Simulation summary

Crystal; Space group; System; Functional; γ_surf [J/m2]
Mn; Fm-3m; (110) surface, 12.4 Å film; PET-OMat-S (machine-learned potential); 2.8